{"formula": "methylated amorphous SiO2 with 2.8 × 10¹⁴ Si-CH3/cm² and 1.4 × 10¹⁴ OH/cm² (SiOCH model)", "case": "reaction O-H* + HfCp(OMe)3 → O-Hf(C5H5)(OMe)2* + MeOH (HfCp(OMe)3 = (cyclopentadienyl)trimethoxohafnium), A = 1.45 nm², P = 10 Pa", "xc": "transition-state theory on optB88-vdW//r2SCAN+rVV10", "remark": "not checked against measurements; one patch of a glass that a learned potential made; the slab may have a lower form", "Arrhenius activation energy of desorption of the gaseous product (250 °C) [eV]": 0.48, "log10 of the rate constant of desorption of the gaseous product in s⁻¹ (250 °C)": 12.4}